trigonal RbLiZnO2 (P3m1, No. 156) was studied in PBEsol+D3, where its electron effective mass m* equals 0.29 m_e.